crystal & symmetry & system & method & remark & result & experiment \\
\hline
MoPbF6 & P312 & uniaxial strain ∥ [0001]: -1.5% & sX-LDA & - & computed band gap 2.13 eV & - \\
NiMnBa2As2N & P1 & up-up-down spin configuration & r2SCAN meta-GGA & - & net magnetic moment μ 0.10 μ_B/atom & - \\
Ni3PtCa2 & R-3m & - & HISS & - & mean atomic volume 16.0 A^3/atom & - \\
Pb3SnTe3S & Cm & - & DFT (PBEsol) & - & computed band gap 0.37 eV & - \\
ReSnSSe3 & Pm & - & rVV10 & - & mean atomic volume 23.9 A^3/atom & - \\
C5FeO5 & C2/c & - & r2SCAN meta-GGA & doubtful & directionally averaged hole effective mass (harmonic mean) 6.101 m_e & - \\
lanthanum zirconate (La2Zr2O7) & Fd-3m & under biaxial strain of -1% in the (001) plane & DFT (PBEsol) & - & directionally averaged hole effective mass (harmonic mean) 0.804 m_e; E(ε) − E(0) 2.671 meV/atom; direction-averaged in-plane stress σip (positive for tension) -3.068 GPa & - \\
chalcopyrite AGS & I-42d & - & vdW-DF & - & computed smallest direct gap 1.386 eV & band gap = 2.7 eV \\
RuAg & Pm-3m & - & vdW-DF2 & - & E_f 0.83 eV atom⁻¹ & - \\
CdCa2O2I2 & C2/m & - & DFT-LDA & - & lowest optical phonon frequency at Γ (imaginary shown as negative) 61.97 cm^-1 & - \\
MoWTi2S8 & Imm2 & - & MACE-MPA-0 (machine-learned potential) & doubtful: it includes the strain energy of another functional's geometry & E_f -0.94 eV atom⁻¹ & - \\
U4B3C5 & Pmm2 & +2.4% uniaxial strain along [100] & r2SCAN meta-GGA & - & DOS near EF (about ±0.4 eV) 1.174 states/eV per atom; E(ε) − E(0) 4.816 meV/atom; axial stress under uniaxial loading (tensile positive) 5.116 GPa & - \\
NbFeF6 & Fm-3m & under an applied pressure of 6 GPa & rVV10 & - & DOS near EF (about ±0.2 eV) 0.585 states/eV per atom; spin polarization ratio near the Fermi energy -100 %; highest spin moment of any atom 3.453 μ_B & - \\
TiMnSb & P4/nmm & - & LAK & doubtful: it includes the strain energy of another functional's geometry & E_f 0.02 eV atom⁻¹ & - \\
Ni2PtMnN & P4/mmm & up-up-down spin configuration & DFT-LDA & - & DOS near EF (about ±0.4 eV) 0.974 states/eV per atom; spin polarization ratio near the Fermi energy 2.17 %; highest spin moment of any atom 2.625 μ_B; relative total energy (ferromagnetic start = 0) -47.17 meV per Mn atom & - \\
Al3GaInP5 & R3m & under biaxial strain of +1.2% in the (0001) plane & GFN1-xTB (tight binding) & - & mean atomic volume 22.9 A^3/atom & - \\